First-principles data

formula	symmetry	case	experimental value	theory	remark	result
C8H18N2Te4	C2/m	+1.5% biaxial strain in the (100) plane	-	rVV10	-	hole effective mass m$_{h}$* harmonically averaged over directions 1.235 m0; strain energy E$_{s}$ 0.250 meV per atom; mean in-plane normal stress in the tension-positive convention 0.218 GPa
IrMnTiGe	F$\bar{4}$3m, #216	-	-	PBEsol	without LO-TO splitting	highest optical phonon frequency at Γ 251 1/cm
VHfCr$_{2}$N$_{4}$	R3m, #160	-	-	r²SCAN	doubtful	density of states N(E) averaged over approximately E$_{F}$ ± 0.2 eV 0.377 states/eV per atom; spin polarisation in the vicinity of the Fermi level -47.15 %; largest on-site spin moment 2.629 μB
HfCo8	I4/mmm	spins alternating (001) planes	-	PBEsol	-	density of states N(E) averaged over approximately E$_{F}$ ± 0.4 eV 2.077 states/eV per atom; largest on-site spin moment 0.390 μB; energy relative to the ferromagnetically initialized state 124.0 meV per Co atom
Sn$_{3}$Mg$_{3}$Se$_{4}$Te$_{2}$	C2/m, #12	-	-	SevenNet-0 (machine-learned potential)	-	minimum optical phonon frequency ω$_{min}$ at the Γ point (imaginary modes negative) -62.14 1/cm
β-Ge$_{3}$N$_{4}$	-	strained +1.2% in shear between [1$\bar{1}$00] and [11$\bar{2}$0]	-	MS0	-	average electron effective mass 0.24 m0
Pt$_{2}$TiS$_{2}$Se$_{4}$	P$\bar{3}$m1, #164	biaxial ε$_{∥}$ = -2%, (0001) plane	-	r²SCAN+D3(BJ)	-	unit-cell parameter a 3.557 Å; unit cell dimension c 17.02 Å; crystal density 7.284 g/cm^3; avg. NN distance r$_{NN}$ 2.473 Å; shortest bond length from Pt to its first coordination sphere 2.481 Å; longest center-to-vertex distance in the Pt coordination polyhedron 2.483 Å
NaCl	R3m, #160	biaxial ε$_{∥}$ = +1.5%, (11$\bar{2}$0) plane	unstrained NaCl (Fm-3m): band gap 8.77 eV (direct)	HSE06	-	theoretical band gap E$_{g}$ 6.23 eV
Al$_{4}$PdAg$_{3}$Mg$_{2}$	P1, #1	+2.4% uniaxial deformation along [100], cell otherwise fixed	-	PET-MAD-S 1.6 (machine-learned potential)	doubtful	strain energy E$_{s}$ 4.012 meV per atom; stress along the uniaxial loading direction (positive for tension) 3.025 GPa
Sc3RuIr2Al3	P-62m	-	-	PBEsol+DMFT	-	maximum PM-phase persistent d-shell moment 0.034 μB; max. instantaneous d moment 1.404 μB; quasiparticle mass enhancement 1.016
Co$_{5}$USi$_{3}$	P4/mmm, #123	biaxial ε$_{∥}$ = +1.5%, (001) plane	-	r²SCAN	doubtful	total magnetic moment per atom 0.45 μB/atom
Al$_{2}$MgSiO$_{6}$	R3, #146	-	-	r²SCANh	-	theoretical minimum vertical band gap 7.947 eV